First-principles data

| crystal | case | theory | remark | result |
|---|---|---|---|---|
| boron impurity at the CSL Σ3 (111)[1$\bar{1}$0] symmetric tilt boundary in face-centred cubic iridium | areal solute density 1/0.77 nm⁻² | PBEsol | the same calculation in r2SCAN missed its lab check | segregation energy from interstitial solution in bulk iridium to the energetically most favourable site (negative if bound) 0.01 eV |
| B at the coincidence interface of Ir(111) with N-terminated TiN(111) | substituting for Ir 0.5 Å from the interface plane, one solute atom per 1.02 nm², matched at 16:13 surface cells, rotated by 13.9°, TiN strained by 0.8% and 0.8% | r²SCAN | not checked against measurements; an idealized interface, with no sites tried inside the TiN; the solute relaxes over 1 Å off that site | E$_{seg}$ vs. interstitial solute in bulk Ir (E$_{seg}$ < 0: segregation favored) -1.47 eV |